{"compound": "BaCu₂O₂", "space_group": "I4₁/amd", "method": "r²SCAN+U", "remark": "with a line 98% as strong at 561 cm⁻¹", "strongest infrared line [cm⁻¹]": 593}
{"compound": "KGdCuO₃", "space_group": "C2/m", "method": "r²SCAN+U", "remark": "with a line 84% as strong at 611 cm⁻¹", "strongest infrared line [cm⁻¹]": 397}
{"compound": "CaNdCoO₄", "space_group": "I4mm", "method": "r²SCAN+U", "strongest infrared line [cm⁻¹]": 666, "strength of the strongest infrared line [km/mol per formula unit]": 2020, "strength per volume of all the infrared lines [km/mol per Å³]": 77.61, "share of the strongest infrared line in the strength of all [%]": 32, "highest vibration at Γ, without the longitudinal shift [cm⁻¹]": 666}
{"compound": "ZnInAlS₄", "space_group": "I-4", "method": "r²SCAN+rVV10", "remark": "with a line 99% as strong at 317 cm⁻¹", "strongest infrared line [cm⁻¹]": 453}
{"compound": "SrLaMnSbO₆", "space_group": "Pc", "method": "DFT-r2SCAN", "remark": "with a line 82% as strong at 333 cm⁻¹", "strongest infrared line [cm⁻¹]": 357}
{"compound": "lanthanum cobalt manganite (La₂CoMnO₆)", "space_group": "C2/m", "method": "DFT-r2SCAN", "remark": "with a line 85% as strong at 553 cm⁻¹", "strongest infrared line [cm⁻¹]": 414}